a-SiO2 surface with an areal OH density of 4.1 × 10¹⁴ cm⁻², reaction O-H* + SiMe(OMe)3 → O-SiMe(OMe)2* + MeOH (first ligand exchange), A_cell = 1.45 nm² by r²SCAN+rVV10 (remark: one patch of a glass that a learned potential made) → length of the new silicon–oxygen bond in the reaction product 1.63 Å